Within r²SCAN, La<sub>2</sub>Al<sub>3</sub>Ge in Pmm2 is found to have a resistivity times mean free path along worst axis of 32.5 ×10⁻¹⁶ Ω m².